Simulation summary

1. cubic Au2 Fe1 Zn1 [Fm-3m]: MS2 net magnetization 0.76 Bohr magnetons per atom
2. D022 NbAl3, Ni_Al (site 1 of 2), 1/27 substitution: HSE06 hybrid DFT average DOS within approximately ±0.4 eV of the Fermi level 0.277 states/eV per atom
3. AgInSe2 [R-3m], Pt substituting for In, 1 in 7: GGA-PBEsol ΔE_sub 0.33 eV
4. ZrNb2VN4 [Imm2], (100) surface, 7.4 Å film: HSE06 hybrid DFT workfunction 3.69 eV